Computed values

RbTbS₂ [R3̄m]; r2SCAN; bulk modulus: 47 GPa
Zn₂Si₂AsP₃ [C2]; r2SCAN; density: 3.78 g/cm³; energy above competing phases: 4 meV/atom; cohesive energy: 3.53 eV/atom